First-principles data

When LiC2N3 (space group Cmcm, #63) is calculated with HSE06+D3, the atomic volume is 11 Å3/atom.
When In5As3SO2 (space group Pmm2, #25) (-1.6% axial strain in the [100] direction) is calculated with r²SCAN, the atomic volume is 26 Å3/atom.